Simulation summary

* K7NaO4 [Imm2]: PBEsol m_e* 0.36 m0
* carbon dioxide [P42/mnm], at p = 4 GPa: r²SCAN+D3(BJ) (remark: doubtful: two programs disagree under rVV10) m_e* 0.83 m0
* SeO2 [P212121], +1.2% shear strain between [100] and [001]: rev-vdW-DF2 m_e* 0.85 m0
* CaC2 [I4/mmm], -3.6% biaxial strain in the (110) plane, other dimensions held: PBEsol (remark: doubtful) m_e* 0.38 m0
* GeO3Si [P2/c]: LDA m_e* 1.51 m0
* Mg2S4Sn [I-42m]: GLLB-SC m_e* 0.46 m0
* Mg2PbSe2Te [Immm], ε_[001] = +0.75%, uniaxial: PBEsol m_e* 0.30 m0
* As2CCs2 [I4/mmm]: r2SCAN (remark: doubtful) m_e* 0.96 m0
* orthorhombic CKNS: SCAN (remark: doubtful: the result may have an error that comes from the set-up or the analysis) m_e* 0.94 m0
* Cs2F2I4Pb [I4/mmm]: HSE06 m_e* 0.49 m0
* C26H16O2 [P21/c]: r²SCAN+D3(BJ)-ATM m_e* 1.40 m0
* BrCl2ILi4 [I-4]: HSE06 m_e* 0.45 m0
* Na2SSe [P63mc], under biaxial strain of +1.6% in the (10-10) plane: vdW-DF2 m_e* 0.35 m0
* indium trifluoride [R-3c]: optB88-vdW m_e* 0.50 m0
* FHLa2Te2 [P-6m2]: BLYP m_e* 0.63 m0
* ClF6K [R-3m], under biaxial strain of -0.8% in the (11-20) plane: HSE06 (remark: doubtful: two programs disagree under PBEsol) m_e* 1.76 m0
* MgZnO2 [C2/m], -1.5% biaxial strain in the (001) plane: PBEsol m_e* 0.28 m0
* Cl6MgSr2 [C2/m]: SOGGA m_e* 0.45 m0
* HgNa2SSe3Sn [Cm]: rev-vdW-DF2 m_e* 0.13 m0
* Ca2CdO3 [P-3m1]: HSE06 m_e* 0.39 m0
* La5AgS8 [I-4], +0.8% biaxial strain in the (100) plane: HSE06 m_e* 0.72 m0
* Cd3MgSeTe3 [Amm2]: WC m_e* 0.08 m0
* C7H6As2 [P21], fixed C7H6P2 cell: rVV10 m_e* 1.71 m0
* AlBiCu2Se4 [I-42m], fixed Cu2TlAlSe4 cell: PBEsol (remark: doubtful: the gap is so narrow that the bands may be inverted) m_e* 0.71 m0
* hafnium(IV) silicate [Cmmm], (010)-plane biaxial strain: +2.4%, cell clamped out of plane: r2SCAN m_e* 0.50 m0
* CdPb4S4Se [R3m]: PBEsol m_e* 0.14 m0
* WAlO4 [C2/m], +2.4% biaxial strain in the (001) plane, other dimensions held: GLLB-SC (remark: doubtful) m_e* 5.46 m0
* dilithium cyanamide [I4/mmm], under biaxial strain of -0.5% in the (001) plane: optB88-vdW m_e* 0.81 m0
* C51H33Cl3O4S4 [P1], at 2 GPa: rVV10 (remark: doubtful: the cell isn't fully relaxed) m_e* 4.59 m0
* As2In3NaSe2 [P-4m2], fixed CuIn3As2Se2 cell: PBEsol m_e* 0.06 m0
* Na3AlF6 [I4/mmm]: rSCAN m_e* 0.63 m0
* H10N2Si5Te2 [C2/c], at p = 6 GPa: r²SCAN+rVV10 m_e* 0.87 m0